First-principles data

PBEsol + SOC gives AuCu3-type Pb3La a ħω_ph at 50% of cumulative ρ(77 K) of 7.1 meV.
r2SCAN meta-GGA gives tetragonal Nb4BaO6 (P4/mmm, #123) a ħω_ph at 50% of cumulative ρ(77 K) of 22 meV.
r2SCAN meta-GGA predicts that hexagonal SnZnBa (P63/mmc, #194) has a ħω_ph at 50% of cumulative ρ(77 K) of 10 meV.
PBEsol + SOC predicts that tetragonal Al2Pt5Y (I4/mmm, #139) has a ħω_ph at 50% of cumulative ρ(77 K) of 11 meV.
r2SCAN meta-GGA gives tetragonal CuPd3Zr2 (P4mm, #99) a ħω_ph at 50% of cumulative ρ(77 K) of 11 meV.
r2SCAN meta-GGA gives tetragonal Au2PtMg3 (P4/mmm, #123) a ħω_ph at 50% of cumulative ρ(77 K) of 7.1 meV.
r2SCAN meta-GGA gives C40 tantalum disilicide a ħω_ph at 50% of cumulative ρ(77 K) of 16 meV.
r2SCAN meta-GGA gives LaPdCuAl5 (Imm2) a ħω_ph at 50% of cumulative ρ(77 K) of 13 meV.
r2SCAN meta-GGA gives LaMg3 (Fm-3m) a ħω_ph at 50% of cumulative ρ(77 K) of 9.1 meV.
r2SCAN meta-GGA gives rhombohedral V2NbC2 (R-3m, #166) a ħω_ph at 50% of cumulative ρ(77 K) of 26 meV.
r2SCAN meta-GGA gives tetragonal Ni4ZrP2 (P42/mnm, #136) a ħω_ph at 50% of cumulative ρ(77 K) of 18 meV.
r2SCAN meta-GGA gives NiAs-type rhodium monotelluride a ħω_ph at 50% of cumulative ρ(77 K) of 10 meV.
r2SCAN meta-GGA predicts that hexagonal V6YGe6 (P6/mmm, #191) has a ħω_ph at 50% of cumulative ρ(77 K) of 16 meV.
r2SCAN meta-GGA gives tetragonal MoPr2C2 (P42/mnm, #136) a ħω_ph at 50% of cumulative ρ(77 K) of 14 meV.
r2SCAN meta-GGA gives orthorhombic Sc3P2 (Pnma, #62) a ħω_ph at 50% of cumulative ρ(77 K) of 20 meV.
r2SCAN meta-GGA gives tetragonal CuIrMg4 (I422, #97) a ħω_ph at 50% of cumulative ρ(77 K) of 9.8 meV.
r2SCAN meta-GGA predicts that orthorhombic Ga3Zr2 (Fdd2, #43) has a ħω_ph at 50% of cumulative ρ(77 K) of 15 meV.
r2SCAN meta-GGA gives tetragonal SnGaRh4Mg2 (P4/mmm, #123) a ħω_ph at 50% of cumulative ρ(77 K) of 17 meV.
r2SCAN meta-GGA gives LuB2C2 (P4/mbm) a ħω_ph at 50% of cumulative ρ(77 K) of 13 meV.
r2SCAN meta-GGA gives CsCl-type ZnYb a ħω_ph at 50% of cumulative ρ(77 K) of 11 meV.
r2SCAN meta-GGA predicts that L12 Pt3Zr has a ħω_ph at 50% of cumulative ρ(77 K) of 13 meV.
PBEsol + SOC gives orthorhombic tungsten digermanide (Pnma, #62) a ħω_ph at 50% of cumulative ρ(77 K) of 16 meV.
r2SCAN meta-GGA predicts that tetragonal Al4Au3AgY2 (P-4m2, #115) has a ħω_ph at 50% of cumulative ρ(77 K) of 10 meV.
r2SCAN meta-GGA predicts that rhombohedral Pb3Li8 (R-3m, #166) has a ħω_ph at 50% of cumulative ρ(77 K) of 6.3 meV.
PBEsol + SOC predicts that Ag2Au3 (I4/mmm) has a ħω_ph at 50% of cumulative ρ(77 K) of 9.8 meV.
r2SCAN meta-GGA predicts that AuIn2 (Fm-3m) has a ħω_ph at 50% of cumulative ρ(77 K) of 7.4 meV.
PBEsol + SOC predicts that tetragonal Al6AuSr (P4/mmm, #123) has a ħω_ph at 50% of cumulative ρ(77 K) of 10 meV.
PBEsol + SOC predicts that orthorhombic SnAu (Pnma, #62) has a ħω_ph at 50% of cumulative ρ(77 K) of 6.5 meV.
r2SCAN meta-GGA predicts that orthorhombic ZnPdY (Pnma, #62) has a ħω_ph at 50% of cumulative ρ(77 K) of 11 meV.
r2SCAN meta-GGA gives Ca2Rh5B4 (Fmmm) a ħω_ph at 50% of cumulative ρ(77 K) of 16 meV.
r2SCAN meta-GGA predicts that orthorhombic Ni4SmSi (Cmmm, #65) has a ħω_ph at 50% of cumulative ρ(77 K) of 17 meV.
PBEsol + SOC predicts that Hf3Rh2In3 (P-62m) has a ħω_ph at 50% of cumulative ρ(77 K) of 11 meV.